Computed values

We ran LAK on r2SCAN geometries on an O atom (bonded to 1 In, 1 Ga and 1 Zn; 2.78 Å from the defect) at an O vacancy holding one H (charge +1; as H on metal; the missing O was bonded to 1 In, 1 Ga and 1 Zn; nearest metals Ga at 2.0 Å, Zn at 2.3 Å, In at 2.7 Å, Zn at 3.3 Å and Zn at 3.5 Å) in amorphous multicomponent oxide with In, Ga and Zn cations in a mole ratio of 1:3:6 (remark: such values missed their lab check; a learned potential made the glass; includes a lasting rearrangement of the glass; the sign means little, as η is near 1) and found that its quadrupole coupling C_Q of ¹⁷O is 3.65 MHz.
We ran scalar-relativistic r2SCAN on a single gas-phase pair of neutral B and I atoms (lowest electronic state found) and found that its highest occupied orbital energy (0.5 Å apart) is -1.31 eV, its highest occupied orbital energy (0.6 Å apart) is -2.30 eV, its highest occupied orbital energy (0.7 Å apart) is -1.98 eV, its highest occupied orbital energy (0.8 Å apart) is -2.32 eV, its highest occupied orbital energy (0.9 Å apart) is -2.74 eV and its highest occupied orbital energy (1 Å apart) is -2.69 eV.
When an isolated pair of neutral Sn atoms (lowest electronic state found, relative to the separate atoms) is calculated with scalar-relativistic r2SCAN (remark: not checked against measurements), the interaction energy (0.35 Å apart) is 9284.5 eV, the interaction energy (0.4 Å apart) is 6461.6 eV, the interaction energy (0.45 Å apart) is 4698.7 eV, the interaction energy (0.5 Å apart) is 3497.0 eV, the interaction energy (0.6 Å apart) is 1988.2 eV and the interaction energy (0.7 Å apart) is 1153.8 eV.
When the reaction COOH* → CO* + OH* on Mo/Si-terminated tetragonal MoSi2(110) is calculated with optB88-vdW//rev-vdW-DF2 (remark: not checked against measurements), the reaction energy (each species adsorbed separately) is -1.29 eV.
We ran r2SCAN+rVV10//rev-vdW-DF2 on RhH(PF3)4 adsorbed on Al/Rh-terminated RhAl(110) (remark: the same calculation in rev-vdW-DF2 missed its lab check) and found that its adsorption energy (negative if bound) is -0.72 eV and its formation energy (against Rh(s), HF(g), PH3(g) and H2(g)) is -9.08 eV.
We ran transition-state theory on HSE06-D3(BJ)//r2SCAN+rVV10 on the etch step (*N)2SiF2 + H2S(g) → (*N)SiF2(SH) + *NH (H2S breaking the Si-N back bond; once the site has reacted with 1 HF; the site also has a dative bond to *NH2) on (0001) surface of β-Si3N4 terminated by NH2 (6.0 nm⁻²) and NH (6.0 nm⁻²) (1.50 nm² cell) (remark: r2SCAN+rVV10 missed its lab check on barriers) and found that its log10 of the rate of crossing the barrier in s⁻¹ (from the gas at 1 Torr, per free site, 25 °C) is -41.6, its log10 of the rate of crossing the barrier in s⁻¹ (from the gas at 1 Torr, per free site, 250 °C) is -23.1, its log10 of the rate of crossing the barrier in s⁻¹ (from the gas at 1 Torr, per free site, 600 °C) is -13.0, its log10 of the rate constant of crossing the barrier in s⁻¹ (from the adsorbed state, 25 °C) is -38.2, its log10 of the rate constant of crossing the barrier in s⁻¹ (from the adsorbed state, 250 °C) is -17.1 and its log10 of the rate constant of crossing the barrier in s⁻¹ (from the adsorbed state, 600 °C) is -5.8.
We ran r2SCAN ΔSCF on HSE06 geometries on an O atom (bonded to 2 Si at 1.61 to 1.67 Å with an angle of 137°; 2.8 Å from the defect's centre; 0.7 Å into the amorphous SiO2 from the interface) at interstitial H (charge -1; 3.3 Å into the amorphous SiO2 from the interface) in a stack of SiO2/Si0.75Ge0.25(001) strained to Si (remark: atoms' shifts narrowly missed their lab check; one small model of the interface; the alloy is an ordered stand-in; a bond of the stack has broken) and found that its core-level O 1s binding-energy shift (relative to the same atom without the defect) is -0.48 eV.
We ran PBE0-D3(BJ)//ωB97X-D3(BJ) on gaseous AlBrI (name: bromoiodoaluminium) and found that its adiabatic ionization energy is 7.45 eV.
We ran r2SCAN+rVV10 on rescaled rev-vdW-DF2 geometries on F migration (outward) at NiSi2(111) (Si termination) (2.0 F atoms/nm², from its most stable site up to 2.58 Å deep to that on the surface) (remark: not checked against measurements; a whole plane shifted sideways, so it may depend on the slab's size; a lower route may have been missed) and found that its overall barrier (without zero-point energy) is 0.87 eV.
When an O atom (in C3H7Cl3MoO; bonded to C and Mo) of the adsorbed product of the step O-MoCl4* + iPrOH → O-MoCl3(OiPr)* + HCl (earlier: MoCl5 binds at O-H and loses Cl as HCl) on α-cristobalite SiO2(101) with 4.9 single silanols per nm² (coverage 0.61 per nm²) is calculated with PBEsol ΔSCF on r2SCAN+rVV10 geometries (remark: not checked against measurements; the product may have lower forms), the core-level O 1s binding-energy shift (relative to O bonded to H and C in gaseous iPrOH) is -0.67 eV.
When an O atom (bonded to 2 In and 2 Zn; 3.44 Å from the defect) at an O vacancy (charge 0; the missing O was bonded to 3 In and 1 Zn; nearest metals Zn at 1.6 Å, In at 2.0 Å, In at 2.2 Å, In at 2.4 Å and In at 3.6 Å) in amorphous In-Ga-Zn oxide (In:Ga:Zn = 5:1:3) is calculated with DFT-r2SCAN (remark: such values missed their lab check; a learned potential made the glass; it may ionize in a larger cell), the quadrupole coupling C_Q of ¹⁷O is 3.09 MHz and the field-gradient asymmetry η is 0.62.
We ran B2GP-PLYP-D3(BJ)//ωB97X-D3(BJ) on the gas-phase dissociative electron attachment e⁻ + InH2(tBu) → InH2 + tBu⁻ (remark: not checked against measurements) and found that its thermochemical threshold energy at 0 K is 2.39 eV.
When a Ga atom (bonded to 5 O; 2.12 Å from the defect) at an O vacancy (charge +2; the missing O was bonded to 3 Ga; nearest metals Ga at 2.0 Å, Ga at 2.1 Å, Ga at 2.7 Å, Ga at 3.0 Å and Ga at 3.0 Å) in amorphous Ga2O3 is calculated with DFT-r2SCAN (remark: such values missed their lab check; a learned potential made the glass), the quadrupole coupling C_Q of ⁷¹Ga is 26.4 MHz and the field-gradient asymmetry η is 0.29.
We ran r2SCAN+rVV10 on the reaction Ge-S + H2O → Ge-OH + H-S of one molecule with one Ge-S bond in amorphous GeS2 (at one 2.22 Å bond picked as typical, with the attacked Ge bonded to 4 S, and the leaving S to 2 Ge at an angle of 100° to the bond) (remark: barely checked against measurements; a learned potential made the glass; probably about 0.2 eV too low, to judge by coupled cluster on molecules; a higher saddle may lie on the way) and found that its transition-state energy (relative to the free gas and the empty glass) is 0.71 eV and its activation barrier (from the molecule's lowest state beside the bond) is 1.02 eV.
We ran r2SCAN+rVV10 on HF/freestanding 1L-MoS2 with V_S in the top S plane at a concentration of 1 per 16 sites of that plane (coverage 0.72 per nm², intact) (remark: not checked against measurements) and found that its adsorption energy (negative if bound) is -0.23 eV.
We ran DFT-r2SCAN on Cl interstitial migration in c-BN (path: the lowest for long-range travel, charge +1) (remark: not checked against measurements) and found that its migration barrier is 2.95 eV, its migration volume (positive if pressure raises the barrier) is -1.3 Å³, its slope of the migration barrier with tensile biaxial strain in the (001) plane (minimum over orientations) is -59 meV/%, its slope of the migration barrier with tensile biaxial strain in the (001) plane (maximum over orientations) is 114 meV/%, its slope of the migration barrier with tensile strain under uniaxial stress along [110] (minimum over orientations) is -123 meV/% and its slope of the migration barrier with tensile strain under uniaxial stress along [110] (maximum over orientations) is 197 meV/%.
We ran vdW-DF2 on NH3 adsorbed on the bare (110) facet of Cu (coverage 0.93 per nm², intact) and found that its shortest bond from adsorbate N to surface Cu is 2.14 Å.
When the decomposition of chemisorbed or physisorbed CH3NH to surface-bound CH3N and H on Hf/N-terminated HfN(100) is calculated with RPBE//rev-vdW-DF2 (remark: the program warned about an electronic state), the activation barrier from the adsorbed reactant is 1.40 eV.
When a surface Ni atom (bonded to 6 Al and 4 Ni, and to Br of the adsorbate; 0.2 Å below the adsorbate-free surface's top heavy atom; one of 2 alike) beside reacted SiBr4 (split into Br3Si (on Al and Ni) and Br (on Al and Ni)) on bare NiAl(110) (coverage 1.08 per nm²) is calculated with RPBE ΔSCF on r2SCAN+rVV10 geometries (remark: its lab check passed, but had no case like this; other products may be lower), the core-level Ni 2p3/2 binding energy (from the Fermi level, calibrated to one measured line) is 852.52 eV and the core-level Ni 2p3/2 binding-energy shift (relative to the substrate's own line) is -0.35 eV.
When F at an interstitial site adjacent to a vacancy in Ge (at the measured lattice, charge -2, spin 1/2, about C1 symmetry, nucleus: Ge with 4 Ge at 2.45 to 2.49 Å, 7.57 Å from the atom with the most spin) is calculated with PBEsol on HSE06 geometries (remark: probably depends on the cell's size; sensitive to the k-mesh; the isotropic part lacks core polarization), the isotropic ⁷³Ge hyperfine coupling a is -6.38 MHz and the axial ⁷³Ge hyperfine coupling b (A∥ = a + 2b) is -1.66 MHz.
We ran optB88-vdW//rev-vdW-DF2 on the reaction RuF2* → RuF* + F* on Ru/Si-terminated CsCl-type RuSi(110) (remark: the same calculation in rev-vdW-DF2 missed its lab check) and found that its activation barrier from the adsorbed reactant is 0.36 eV.
We ran DFT-HSE06 on an oxygen–aluminum divacancy in theta-Al2O3 (charge +2, spin 3/2, on the Al site with 4 O at a mean 1.77 Å and the O site with 3 Al at a mean 1.83 Å, about Cs symmetry, nucleus: O with 3 Al at 1.75 to 1.85 Å, 2.65 Å from the atom with the most spin, mean of 2 alike) (remark: the ground state is unsure) and found that its isotropic ¹⁷O hyperfine coupling a is -2.49 MHz, its axial ¹⁷O hyperfine coupling b (A∥ = a + 2b) is -1.68 MHz, its quadrupole coupling eQVzz/h of ¹⁷O is 3.65 MHz, its field-gradient asymmetry η is 0.32, its net spin on the atom (in its Voronoi cell) is 0.028 electrons and its net s spin on the atom (in its PAW sphere) is 0.001 electrons.
We ran PBE0-D3(BJ) on gaseous GeMe3(NHEt) and found that its shortest Ge-C distance (centre to ligand) is 1.944 Å, its longest Ge-C distance (centre to ligand) is 1.955 Å, its Ge-N distance (centre to ligand) is 1.846 Å, its intrinsic atomic orbital charge on the central Ge is 1.12 e and its Bader charge on the central Ge is 1.76 e.
When N absorbed interstitially just under the Al-terminated RuAl(100) surface (the most weakly bound atom of an adsorbed layer of 5.6 N atoms/nm² (4 per cell), with the others left on the surface, most stable site 2.15 to 4.3 Å deep) is calculated with rev-vdW-DF2, the vibrational frequency of N in the fixed host (lowest of three modes) is 495 cm⁻¹, the vibrational frequency of N in the fixed host (middle of three modes) is 507 cm⁻¹ and the vibrational frequency of N in the fixed host (highest of three modes) is 723 cm⁻¹.
We ran r2SCAN+rVV10 on rescaled rev-vdW-DF2 geometries on Zn in place of one Mo atom in the top plane of the Mo(100) surface (remark: the same calculation in rev-vdW-DF2 missed its lab check on pure metals) and found that its substitution energy (Zn taken from solid Zn, Mo returned to solid Mo) is -1.07 eV and its segregation energy (from the like site 4.6 Å deep, negative if this site is favored) is -1.95 eV.
When an isolated slab with 6 metal-atom layers built from bulk ferroelectric Pca21 ZrO2 in the (001) orientation (polar axis c, with 2 × (O added as a peroxide) on each face per 27 Å² cell, faces named by its polarization as cut) is calculated with r2SCAN on r2SCAN+rVV10 geometries (remark: not checked against measurements), the energy of the crystal that it was cut from relative to the bulk monoclinic (P21/c) phase is 50.0 meV per cation.
We ran ωB97M-V//ωB97X-D3(BJ) on the gas-phase reaction Si(CH3)3(NHSi(CH3)3) + cyclo[CH2SiH2CH2SiH2] → Si(CH3)3(CH2SiH2CH2SiH2NHSi(CH3)3) (second reactant: a molecular model of a carbosilane ring of two Si; surface modeled: a low-k organosilicate) (remark: not checked against measurements) and found that its reaction enthalpy at 298 K is -92.4 kJ/mol, its Gibbs energy of reaction at 100 °C and 1 bar is -28.0 kJ/mol, its Gibbs energy of reaction at 200 °C and 1 bar is -9.6 kJ/mol, its Gibbs energy of reaction at 300 °C and 1 bar is 8.8 kJ/mol and its Gibbs energy of reaction at 400 °C and 1 bar is 27.2 kJ/mol.
We ran r2SCAN+rVV10//rev-vdW-DF2 on the dissociation of adsorbed cyclo[C(CH2CH3)(SiH3)CHCHCHCH] into adsorbed EtCp and SiH3 on the Si-terminated (111) surface of CoSi2 (remark: not checked against measurements) and found that its reaction energy (each species adsorbed separately) is -1.60 eV.
When HfCl4 adsorbed on the bare (0001) facet of Co (coverage 1.19 per nm², intact) is calculated with rev-vdW-DF2, the shortest bond from adsorbate Hf to surface Co is 2.29 Å.
When rutile TiO2 with 2 Ti replaced by Ga and 1 oxygen vacancy in a supercell of 8 formula units (lowest arrangement found, (110) film at -2% biaxial strain, space group Cm, the ideal rutile cell's axes a ≤ b) is calculated with DFT (LDA) (remark: not checked against measurements; for one orientation of the dopants; the cell is polar, so this may be a frozen ferroelectric's response; undoped rutile TiO2 comes out much too soft; includes local shifts around the defects), the ionic polarization from formal charges is 15.1 μC/cm².
When the wet-etch step in which aqueous HF2⁻ breaks the Ge-O bond of the SiGe oxide model GeF3-OSiH3 (3 further explicit waters, etchant at 1 mol/L, associative path) is calculated with ωB97M-V/C-PCM//B3LYP-D4 (remark: this method missed its lab check; in ωB97M-V/SMD it lies below a neighboring minimum, so is no barrier from that side), the Gibbs energy of the third transition state relative to the separated reactants (H transfer, 25 °C) is -90.8 kJ/mol.
When an O atom (bonded to 2 In and 2 Zn; to 2 In and 3 Zn without the defect; 2.82 Å from the defect) at an O vacancy (charge +2; the missing O was bonded to 2 In and 2 Zn; nearest metals Zn at 1.9 Å, In at 2.2 Å, In at 2.3 Å, Zn at 2.6 Å and Ga at 3.2 Å) in amorphous multicomponent oxide with In, Ga and Zn cations in a mole ratio of 5:1:6 is calculated with DFT-r2SCAN (remark: such values missed their lab check; a learned potential made the glass), the quadrupole coupling C_Q of ¹⁷O is 1.83 MHz and the field-gradient asymmetry η is 0.59.